First-principles data

## TiPt3Si3Ge [Pm], -2% uniaxial strain along [010]
MACE-MPA-0 (machine-learned potential) results
strain energy per atom: 1.368 meV atom⁻¹
uniaxial stress (tension positive): -1.399 GPa

## ordered In$_{0.75}$Ga$_{0.25}$Se$_{0.5}$S$_{0.5}$ [#156], (0001) plane strained biaxially by +1.5%
PBE+D3(BJ) results
strain energy per atom: 2.796 meV atom⁻¹
avg. in-plane stress (+ = tension): 1.240 GPa

## Nb1 O8 Ti2 W1 [#8], (001) plane strained biaxially by -0.5%
CHGNet 0.3.0 (machine-learned potential) results
strain energy per atom: 0.575 meV atom⁻¹
avg. in-plane stress (+ = tension): -1.294 GPa

## Hf1 Mo3 N4 [#164], (0001) plane strained biaxially by -4.5%
SevenNet-0 (machine-learned potential) results
strain energy per atom: 79.79 meV atom⁻¹
avg. in-plane stress (+ = tension): -32.12 GPa